DFT results

| Crystal | System | Theory | Remark | Result |
|---|---|---|---|---|
| amorphous SiO<sub>2</sub> with a surface OH density of 4.1 nm⁻² | reaction O-H* + O-Y(MeCp)2* → (O)2Y(MeCp)* + MeCpH (later ligand exchange; following O-H* + Y(MeCp)3 → O-Y(MeCp)2* + MeCpH; the grafted Y is bonded to one O and one OH of the surface), in-plane supercell area of 1.45 nm² | transition-state theory on rev-vdW-DF2//r²SCAN+rVV10 | r2SCAN+rVV10 missed its lab check on barriers; one patch of a glass that a learned potential made; the products lie above the transition state | log10 of the unimolecular rate constant in s⁻¹ from the start of the path, 100 °C 4.7; log10 of the unimolecular rate constant in s⁻¹ from the start of the path, 200 °C 6.3; log10 of the unimolecular rate constant in s⁻¹ from the start of the path, 300 °C 7.3; log10 of the unimolecular rate constant in s⁻¹ from the start of the path, 400 °C 8.1 |
| α-Al<sub>2</sub>O<sub>3</sub>(0001) hydroxylated to 15.3 bridging OH/nm² | reaction O-H* + TaF5 → O-TaF4* + HF (first ligand exchange), in-plane supercell area of 1.37 nm² | transition-state theory on HSE06-D3(BJ)//r²SCAN+rVV10 | r2SCAN+rVV10 missed its lab check on barriers | log10 surface reaction rate constant (s⁻¹, from the adsorbed state, 100 °C) 2.3; log10 surface reaction rate constant (s⁻¹, from the adsorbed state, 200 °C) 4.1; log10 surface reaction rate constant (s⁻¹, from the adsorbed state, 300 °C) 5.3; log10 surface reaction rate constant (s⁻¹, from the adsorbed state, 400 °C) 6.2 |
| bare Ta(110) | reaction GaMe3 → GaMe2* + Me* (dissociative adsorption), 1.23 nm² cell | transition-state theory on RPBE//r²SCAN+rVV10 | r2SCAN+rVV10 missed its lab check on barriers | log10 k<sub>ads</sub>→TS (k in s⁻¹) at 100 °C 11.2; log10 k<sub>ads</sub>→TS (k in s⁻¹) at 200 °C 11.5; log10 k<sub>ads</sub>→TS (k in s⁻¹) at 300 °C 11.7; log10 k<sub>ads</sub>→TS (k in s⁻¹) at 400 °C 11.9 |
| β-Si3N4(0001) with 6.0 NH2 and 6.0 NH per nm² | reaction N-H* + N-ZnEt* → (N)2Zn* + C2H6 (later ligand exchange; following N-H* + ZnEt2 → N-ZnEt* + C2H6; the grafted Zn is bonded to one N and one NH2 of the surface), 1.50 nm² cell | transition-state theory on r²SCAN+rVV10 | this method missed its lab check on barriers; a lower path may exist; may be largely strain | log₁₀[k(100 °C)/s⁻¹] for the barrier-crossing step -9.4; log₁₀[k(200 °C)/s⁻¹] for the barrier-crossing step -4.7; log₁₀[k(300 °C)/s⁻¹] for the barrier-crossing step -1.6; log₁₀[k(400 °C)/s⁻¹] for the barrier-crossing step 0.6 |
| bare Si(001)-2×1 surface | reaction PH2C(CH3)3(g) → PHC(CH3)3* + H* (dissociative adsorption) at facing atoms of two dimer rows (bare Si and bare Si), A = 2.36 nm² per surface cell | transition-state theory on HSE06-D3(BJ)//r²SCAN+rVV10 | r2SCAN+rVV10 missed its lab check on barriers; a state with two lone dangling bonds may have a lower, spin-polarized form | log10 k<sub>ads</sub>→TS (k in s⁻¹) at 400 °C 8.4; log10 k<sub>ads</sub>→TS (k in s⁻¹) at 600 °C 9.5; log10 k<sub>ads</sub>→TS (k in s⁻¹) at 800 °C 10.2; log10 k<sub>ads</sub>→TS (k in s⁻¹) at 1000 °C 10.7 |
| clean GaP(110) | reaction PH2C(CH3)3(g) → PHC(CH3)3* + H* (dissociative adsorption; PHC(CH3)3 goes to the Ga atom and H to the P atom) at two bonded surface atoms (bare Ga and bare P), 1.25 nm² cell | transition-state theory on RPBE//r²SCAN+rVV10 | r2SCAN+rVV10 missed its lab check on barriers | log10 surface reaction rate constant (s⁻¹, from the adsorbed state, 400 °C) 4.5; log10 surface reaction rate constant (s⁻¹, from the adsorbed state, 550 °C) 6.1; log10 surface reaction rate constant (s⁻¹, from the adsorbed state, 700 °C) 7.2 |
| MgCl2(10-14) | ligand transfer Cl* + SiI(CH3)3 → I* + SiCl(CH3)3, which hands I to a top Mg atom (originally bonded to 5 Cl), 1.56 nm² cell | transition-state theory on rev-vdW-DF2//r²SCAN+rVV10 | r2SCAN+rVV10 missed its lab check on barriers | log10 k<sub>ads</sub>→TS (s⁻¹) at 150 °C, adsorbed state as reactant -1.0; log10 k<sub>ads</sub>→TS (s⁻¹) at 250 °C, adsorbed state as reactant 1.6; log10 k<sub>ads</sub>→TS (s⁻¹) at 350 °C, adsorbed state as reactant 3.3 |
| hydroxylated β-Ga<sub>2</sub>O<sub>3</sub>(010) surface (5.8 terminal OH nm⁻², 5.8 bridging OH nm⁻²) | reaction O-H* + SnCl4 → O-SnCl3* + HCl (first ligand exchange), A = 1.37 nm² per surface cell | transition-state theory on r²SCAN+rVV10 | this method missed its lab check on barriers; the products lie above the transition state | log10 k<sub>ads</sub>→TS (k in s⁻¹) at 100 °C -4.2; log10 k<sub>ads</sub>→TS (k in s⁻¹) at 200 °C -0.7; log10 k<sub>ads</sub>→TS (k in s⁻¹) at 300 °C 1.6; log10 k<sub>ads</sub>→TS (k in s⁻¹) at 400 °C 3.2 |
| OH-terminated anatase TiO<sub>2</sub>(001) with 4.7 terminal OH groups per nm² | reaction O-Ti(OtBu)3* + H2O → O-Ti(OH)(OtBu)2* + tBuOH (co-reactant's ligand exchange; following O-H* + Ti(OtBu)4 → O-Ti(OtBu)3* + tBuOH; the grafted Ti is bonded to one O and one OH of the surface), A = 1.28 nm² per surface cell | transition-state theory on rev-vdW-DF2//r²SCAN+rVV10 | r2SCAN+rVV10 missed its lab check on barriers; the products lie above the transition state | log10 k<sub>ads</sub>→TS (k in s⁻¹) at 300 °C 9.2; log10 k<sub>ads</sub>→TS (k in s⁻¹) at 400 °C 9.7 |
| clean bixbyite In<sub>2</sub>O<sub>3</sub>(111) surface | etch step SOCl2(g) → Cl (on 2 In) + SOCl (on 1 In and 1 O), with the surface's In-O parted (SOCl2 breaking its S-Cl bond), simulation cell of 1.78 nm² | transition-state theory on HSE06-D3(BJ)//r²SCAN+rVV10 | not checked against measurements | log10 of the elementary-step rate constant in s⁻¹ from the adsorbed state at T = 25 °C 7.7; log10 of the elementary-step rate constant in s⁻¹ from the adsorbed state at T = 250 °C 9.9; log10 of the elementary-step rate constant in s⁻¹ from the adsorbed state at T = 600 °C 11.0 |
| Ge(100)-(2×1) with H-Ge-Ge-H surface dimers | reaction Ge-H* + GaMe3 → Ge-GaMe2* + CH4 (ligand exchange on a hydrogen-ended surface), A = 1.28 nm² per surface cell | transition-state theory on r²SCAN+rVV10 | not checked against measurements | log10 k<sub>ads</sub>→TS (k in s⁻¹) at 300 °C 4.9; log10 k<sub>ads</sub>→TS (k in s⁻¹) at 400 °C 6.0 |
| InF<sub>3</sub> (01-12) surface | ligand transfer F* + GaCl3 → Cl* + GaFCl2, which hands Cl to a top In atom (originally bonded to 6 F), surface area of 1.17 nm² per cell | transition-state theory on HSE06-D3(BJ)//r²SCAN+rVV10 | r2SCAN+rVV10 missed its lab check on barriers; a higher saddle may lie on the way; the products lie above the transition state | log10 k<sub>ads</sub>→TS (s⁻¹) at 150 °C, adsorbed state as reactant 1.7; log10 k<sub>ads</sub>→TS (s⁻¹) at 250 °C, adsorbed state as reactant 3.6; log10 k<sub>ads</sub>→TS (s⁻¹) at 350 °C, adsorbed state as reactant 4.9 |
| otherwise H-covered InN(0001) | reaction CH3* + H* → CH4(g) (recombinative desorption) at two neighbouring top atoms (In-CH3 and In-H), H on three top atoms in four, 1.30 nm² cell | transition-state theory on HSE06-D3(BJ)//r²SCAN+rVV10 | r2SCAN+rVV10 missed its lab check on barriers | lg(k/s⁻¹) at 400 °C -1.7; lg(k/s⁻¹) at 550 °C 0.9; lg(k/s⁻¹) at 700 °C 2.7 |
| F-covered bixbyite Y<sub>2</sub>O<sub>3</sub>(111) with 3.1 F atoms per nm² | ligand transfer F* + SiHCl(CH3)2 → Cl* + SiHF(CH3)2, which hands Cl to a top Y atom (originally bonded to 3 O and 3 F), surface area of 1.94 nm² per cell | transition-state theory on rev-vdW-DF2//r²SCAN+rVV10 | r2SCAN+rVV10 missed its lab check on barriers; the reagent may bind far more strongly at the surface's O | log10 k<sub>ads</sub>→TS (s⁻¹) at 150 °C, adsorbed state as reactant 0.0; log10 k<sub>ads</sub>→TS (s⁻¹) at 250 °C, adsorbed state as reactant 2.3; log10 k<sub>ads</sub>→TS (s⁻¹) at 350 °C, adsorbed state as reactant 3.9 |